Simulation summary

Task: estimate the PBEsol on HSE06 geometries result for Si$_\text{Zr}$–Ta$_\text{Zr}$ in m-ZrO$_2$ (charge 0, spin 1/2, about C1 symmetry, nucleus: Zr with 7 O at 2.04 to 2.28 Å, 3.47 Å from the atom with the most spin) (remark: not checked against measurements; this charge is never the stable one).
Answer: ⁹¹Zr quadrupole coupling constant C$_Q$ -17.9 MHz